[rev-vdW-DF2] hydroxylated monoclinic HfO2(-111), with 2.3 terminal OH and 2.3 bridging OH per nm², band of the bend of OH bonded to two Hf (the 4th highest in wavenumber of 4 such; one mode per cell) at the reacting site after the step O-H* + RuCp2 → O-Ru(C5H5)* + CpH, 1.3 nm² cell (remark: not checked against measurements; the product may have lower forms): infrared intensity (per cell, field normal to the surface) = 36 km/mol
[RPBE on rescaled rev-vdW-DF2 geometries] substitutional B at the Ti site 0.4 Å below the Si/Ti-terminated TiSi(210) surface, axes b < c < a, B relaxes off the site (remark: the same calculation in rev-vdW-DF2 missed its lab check on pure metals): substitution energy (B taken from gaseous BH3 minus 3/2 H2, Ti returned to solid Ti) = 1.59 eV, segregation energy (from the like site 5.1 Å deep, negative if this site is favored) = -1.32 eV
[harmonic transition-state theory on rev-vdW-DF2] dissociation of adsorbed Ta(CH₃)₃(NH₂)Cl₂ to adsorbed Ta(CH₃)₂(NH₂)Cl₂ and CH₃ on N-terminated ε-TaN(101̄1) (remark: this method missed its lab check on barriers; a bond is so stretched that an adsorbate may be little more than its pieces; no saddle was found on the path; further bonds break past the saddle): log10 of the backward rate constant in s⁻¹ (300 °C, per site at unit coverages) = -6.4
[HSE06] cuprite (Cu₂O), Niᵢ, in the lowest-energy configuration along its migration path (remark: a rival form or path lies close; not checked against measurements): relaxation volume (charge +1, Fermi level at the valence band top) = 11.3 Å³, relaxation volume (charge +1, Fermi level at the conduction band bottom) = 15.1 Å³
[r²SCAN+rVV10//rev-vdW-DF2] reaction Co(acac)3* → Co(acac)2* + acac* on Co/Si-terminated CoSi(100) precovered with 2.6 CH3 per nm², 1.56 nm² cell, acac: acetylacetonate (remark: the same calculation in rev-vdW-DF2 missed its lab check on clean surfaces' barriers; the surface itself rearranges; DFT didn't follow the whole path; an earlier saddle may be higher; the slab's lower magnetic state isn't used): activation barrier from the adsorbed reactant = 1.51 eV
[HSE06 on r²SCAN+rVV10 geometries] free-standing ZrO₂ slab (parent phase: monoclinic P21/c, orientation: (010), cation layers: 6), double-sided H₂O adsorption, 2 per side per 27 Å² cell (remark: not checked against measurements; sensitive to the arrangement of H; the k-mesh can miss a band edge): electron affinity (from the bulk band edge, mean of both faces) = 1.58 eV
[HSE06] α-Al2O3 [R-3c], Zn on Al's site next to a vacancy of O, charge 0, spin 1/2, about C1 symmetry: net spin on all the Al atoms = 0.40 electrons, net spin on all the O atoms = 0.33 electrons, net spin on all the Zn atoms = 0.27 electrons
[optB88-vdW//rev-vdW-DF2] reaction Ni(EtCp)2* + O* → Ni(EtCp)* + cyclo[C(CH2CH3)(O)CHCHCHCH]* on Ni(111) (remark: the same calculation in rev-vdW-DF2 missed its lab check; the path may rise further; only an estimate, as no saddle converged): activation barrier from the separately adsorbed reactants = 0.50 eV
[optB88-vdW//rev-vdW-DF2] the reaction Al(EtCp)Cl2* → Al(EtCp)Cl* + Cl* on Al/Ir-terminated IrAl(110) (remark: the same calculation in rev-vdW-DF2 missed its lab check; an adsorbate's ring lies on the surface, and has nearly left its metal): activation barrier from the adsorbed reactant = 0.45 eV
[PBEsol ΔSCF on HSE06 geometries] orthorhombic Hf0.5Zr0.5O2(100) on amorphous SiO2, Hf atom (bonded to 6 O at 2.08 to 2.19 Å; 2.2 Å from the defect's centre; 3.5 Å into the orthorhombic Hf0.5Zr0.5O2 from the interface) at an O vacancy (charge +1; spin moment 1 μB; 4.5 Å into the orthorhombic Hf0.5Zr0.5O2 from the interface) in a stack (remark: atoms' shifts narrowly missed their lab check; one small model of the interface; the alloy is an ordered stand-in; the mean of any spin-split line; includes a move of the unpaired electrons, which photoemission may not show; the frozen core made Hf's shifts 21% too large in test molecules): core-level Hf 4f binding-energy shift (relative to the mean line inside the orthorhombic Hf0.5Zr0.5O2 without the defect) = 0.07 eV
[r²SCAN+rVV10] polar orthorhombic (Pca21) ZrO2 with Mg on 6.25% of the cation sites and W on 6.25% of the cation sites, stress-free, one quasi-random Zr28Mg2W2O64 cell: density = 6.177 g/cm³, effective polar phonon frequency = 299 cm-1
[harmonic transition-state theory on r²SCAN+rVV10//rev-vdW-DF2] CH₃N(CH₃)CH₂CH(O)N(CH₃)CH₃* → CH₃N(CH₃)CH₂CHN(CH₃)CH₃* + O* on Co(0001) (remark: the same calculation in rev-vdW-DF2 missed its lab check on barriers): log10 of the forward rate constant in s⁻¹ (200 °C) = 5.3, log10 of the forward rate constant in s⁻¹ (300 °C) = 6.8, log10 of the forward rate constant in s⁻¹ (400 °C) = 7.8, log10 of the backward rate constant in s⁻¹ (300 °C, per site at unit coverages) = 5.2
[r²SCAN] cubic SrTiO₃ (Pm-3m) doped with F on 2.08% of the O sites (1.0×10²¹ cm⁻³), periodic charge-neutral doping, pristine r2SCAN lattice constants, SOC not included (remark: the same calculation in HSE06 missed its lab check; forms that distort the whole host were lower): calculated change in the band gap on doping (between the host-like band edges) = 0.137 eV
[PBEsol on r²SCAN geometries] Hf [P6₃/mmc], dissolved Nb (remark: the same calculation in r2SCAN missed its lab check on differences between solutes): equilibrium activation energy of diffusion by vacancies, from its most stable site = 3.01 eV
[ωB97M-V/SMD//B3LYP-D4] second transition state in the aqueous cleavage of the Si-H bond of SiH(SiH3)(OH)-H (a cluster model of silicon) by F⁻, 3 further explicit waters, etchant at 1 mol/L, associative path; at this point: Si-H breaks and 2 H transfers: Si-H Wiberg bond order (bond to the leaving group) = 0.23, intrinsic atomic orbital charge on the central Si = 1.19 e, intrinsic atomic orbital charge on the leaving H = -0.30 e
[HSE06] zinc-blende GaP [F-43m], Ir on Ga's site, net spin 1 μB at charge +1 and 0 μB at charge 0 (remark: the spin is unsure): transition level above valence band (+1/0) = 0.63 eV, transition level below conduction band (+1/0) = 1.63 eV
[HISS + transition-state theory with r²SCAN prefactors] V_O with two trapped H atoms in a-InGaZnO₄ quenched at 270 K/ps, average over sites (remark: a learned potential made the glass; not checked against measurements; in r2SCAN it would probably ionise first at some sites; a larger cell would probably lower r2SCAN's barrier at some sites): log10 of the lowest-barrier hop's rate per second (charge 0, from two H on metals to H2, at 400 °C) = -0.3
[GGA-PBEsol] ZnS(110) (B3 structure) with a partially dissociated H₂S layer (1:1 with surface Zn, one-third present as SH + H), band of the less bonded S-H stretch of hydrogen-bonded SH2 bonded to Zn (one mode per cell) at the reacting site before the step S-H* + HfCl4 → S-HfCl3* + HCl, cell area 1.2 nm²: harmonic wavenumber = 2205 cm-1
[PBE0-D3(BJ)/SMD//B3LYP-D4] the aqueous cleavage of the Si-N bond of SiF3-N(CH3)2 (a cluster model of SiCN) by water (helped by H3PO4), 3 further explicit waters, etchant at 1 mol/L, associative path (remark: this method missed its lab check; no saddle was found, so a constrained structure stands in for it): Gibbs energy of the fourth transition state relative to the separated reactants (Si-N breaks, 25 °C) = -4.8 kJ/mol
[r²SCAN on HSE06 geometries] hexagonal BN, Mg_B, at the measured lattice, charge +1, spin 1, about C3v symmetry, nucleus: N with 2 B at 1.43 Å and 1 Mg at 1.99 Å, with the most spin, mean of 3 alike: quadrupole coupling eQVzz/h of ¹⁴N = 2.77 MHz, net spin on the atom (in its Voronoi cell) = 0.528 electrons
[optB88-vdW//rev-vdW-DF2] RuCl₂(CO)₃* → RuCl(CO)₃* + Cl* on a RuSi(110) slab (CsCl type, Ru/Si-terminated) with a preadsorbed Cl coverage of 5.1 nm⁻², surface cell area 0.97 nm² (remark: the same calculation in rev-vdW-DF2 missed its lab check on clean surfaces' barriers; the surface itself rearranges; an adsorbed state may be short-lived; the layer rearranges into a higher form than its reference, and a lower one may exist): activation barrier from the adsorbed reactant = 0.31 eV
[rev-vdW-DF2] Ti(N(CH3)2)3Cp adsorbed on N/Ti-terminated TiN(100): zero-point energy change on adsorption = 0.07 eV, net Bader charge on the adsorbate = -0.68 e, work function change on adsorption (one adsorbate per 1.34 nm²) = -0.30 eV
[r²SCAN+rVV10] bare bixbyite Y2O3(111), reaction Y* + Al(C2H5)3(g) → [1 Al in Y's place]* + Y(C2H5)3(g) at a top Y atom (originally bonded to 5 O), 1.94 nm² cell (remark: not checked against measurements): reaction energy of the conversion = 3.05 eV
[r²SCAN] IrO2 [P42/mnm], Ti on Ir's site, rich limits set by the pure elements or spontaneous vacancies, ignoring other compounds (remark: not checked against measurements): solution energy (Ir-rich, Ti from bulk Ti) = -6.68 eV, solution energy (O-rich, Ti from bulk Ti) = -9.54 eV
[harmonic transition-state theory on optB88-vdW//rev-vdW-DF2] reaction Ru(dmbd)(CO)3* → Ru(dmbd)(CO)2* + CO* on Ru(10-15) precovered with 5.9 CO per nm², 1.69 nm² cell, dmbd: 2,3-dimethylbutadiene (remark: the same calculation in rev-vdW-DF2 missed its lab check on clean surfaces' barriers; any barrier to entering the layer is left out; no saddle, and the path may rise further; may be too fast, as any rise to the separated fragments isn't counted): log10 of the reaction probability per collision from the gas (300 °C, if the layer doesn't block it) = 0.0
[r²SCAN+rVV10] amorphous Si₃N₄ surface bearing 4.3 fluorine atoms and 4.3 NH groups per square nanometer, etch step (*N)2(*NH)SiF + HF(g) + NH3(g) → (*N)2SiF2···*NH2 + NH3(g) (HF adding across the Si-N back bond (to *NH), with NH3 as the proton's relay), reactive Si (initial bond lengths to F, N, N, N of 1.59, 1.69, 1.80, 1.84 Å), 1.16 nm² supercell (remark: not checked against measurements; one patch of a glass that a learned potential made; one site of one small amorphous model; the surface is metastable, as it has a lower form): co-adsorption energy of both molecules before reaction (negative if bound) = -1.46 eV
[CCSD(T)//ωB97X-D3(BJ)] protolytic cleavage of a ligand from PtCl₂(CO)₂ by CH₃C(O)OH yielding Pt(CH₃C(O)O)Cl(CO)₂ and HCl in the gas phase (remark: the same calculation in ωB97M-V missed its lab check on activation energies; its basis overbinds saddles with such heavy atoms, so the barrier is probably too low): transition-state enthalpy at 298 K (relative to the separated reactants, singlet path, step 1 of 2) = 29.9 kJ/mol
[r²SCAN] amorphous In-Ga-O with In:Ga = 2:1, Ga atom (bonded to 5 O; 3.52 Å from the defect) at an O vacancy (charge 0; the missing O was bonded to 2 In and 2 Ga; nearest metals Ga at 1.6 Å, In at 2.1 Å, Ga at 2.2 Å, In at 2.4 Å and Ga at 3.4 Å) (remark: not checked against measurements; a learned potential made the glass; the structure isn't a minimum in HSE06; with the core hole its sign may differ): initial-state Ga 1s binding-energy shift (relative to its element's mean in the defect-free film) = -0.44 eV, initial-state Ga 1s binding-energy shift (relative to the same atom without the defect) = -0.01 eV
[HSE06] an O vacancy with added H near the interface of SiO2 on the polar faces of 4H-SiC, 5.0 Å into the amorphous SiO2 from interface 1, the Si face, (0001), of 4H-SiC against SiO2 (remark: one site in one model; a metastable level; the passivant doesn't stay bonded at the defect; its depth differs with its charge; this method missed its lab check): transition level above valence band of 4H-SiC (+3/+2) = 0.30 eV
[a mean-field microkinetic model on rev-vdW-DF2 (worse than guessing on published processes)] thermal MoSi₂ ALD on Si-terminated hexagonal MoSi₂(101̄1) using a MoOCl₄/SiH₄ pulse sequence, doses: 10 Pa for 2 s then 100 Pa for 10 s, with 5 s purges (remark: this model missed its lab check; some by-products' volatility is assumed; whether it grows is reversed if a metal atom can join or leave the film with one halogen; saturation is unsure, as dense layers rebuild the surface; no growth of MoSi2; that may be false, as this functional puts deposition too far uphill; the amount may depend on the film's assumed reach): net Mo growth per cycle (200 °C) = 0.00 atoms/nm², net Si growth per cycle (200 °C) = 0.00 atoms/nm², net Mo growth per cycle (300 °C) = -0.029 atoms/nm², net Si growth per cycle (300 °C) = -0.059 atoms/nm²
[HSE06 on r²SCAN geometries] amorphous Ga-Zn-O with Ga:Zn = 2:1, O atom (bonded to 1 Ga and 2 Zn; 2.77 Å from the defect) at an O vacancy (charge +2; the missing O was bonded to 3 Ga; nearest metals Ga at 2.3 Å, Ga at 2.4 Å, Ga at 2.7 Å, Zn at 2.9 Å and Ga at 3.1 Å) (remark: such values missed their lab check; a learned potential made the glass; includes a lasting rearrangement of the glass): quadrupole coupling C_Q of ¹⁷O = 4.87 MHz
[HSE06 ΔSCF on r²SCAN geometries] beta-Ga₂O₃, (Cl_O + Zn_Ga) complex, charge 0, on the O site with 3 Ga at 1.84 to 1.94 Å and the Ga site with 4 O at 1.84 to 1.87 Å, atom: O with 2 Ga at 1.81 to 1.87 Å and 1 Zn at 1.86 Å, 1.9 Å from the defect (remark: such values missed their lab check): core-level O 1s binding-energy shift (relative to the same site in the perfect crystal) = -0.58 eV, core-level O 1s binding-energy shift (relative to the mean over O's sites in the perfect crystal) = -0.45 eV